Simulation summary

Crystal; Space group; System; Method; Remark; Result
GaSiO3; P-31m; -; BEEF-vdW; -; "elastic stiffness constant C13 62.44 GPa; elastic stiffness constant C33 197.7 GPa; elastic stiffness constant C44 44.40 GPa; ν_VRH 0.272; longitudinal acoustic velocity (polycrystalline average) 7.649 km/s; transverse elastic wave velocity in the polycrystal 4.278 km/s"
Zr2N; I41/amd; +1.5% biaxial strain in the (001) plane; DFT-PBEsol; without LO-TO splitting; highest Γ-point phonon frequency 554 cm⁻¹
Mo3SSe5; P3m1; -; r2SCAN+rVV10; -; bulk modulus K 46 GPa
AsAlNP; P2221; -; PET-OMAD-S (machine-learned potential); -; atomic volume 15.9 Å^3/atom
ZrCuZn2; F-43m; using the ZrAuZn2 cell parameters; rSCAN; -; "electronic DOS in a window of about ±0.2 eV centered on the Fermi energy 0.370 states/eV per atom; ⟨vF⟩ 6.408 10⁵ m/s"
ordered ZnS0.8Te0.2; P3m1; -2% [1-100] uniaxial strain; HSE12s; -; theoretical E_gap 0.99 eV
AlGa3TiO8; Cm; -; DFT-PBEsol; without LO-TO splitting; highest Γ-point phonon frequency 793 cm⁻¹
CuCdGaS3; Cm; -; DFT (LDA); without LO-TO splitting; highest Γ-point phonon frequency 383 cm⁻¹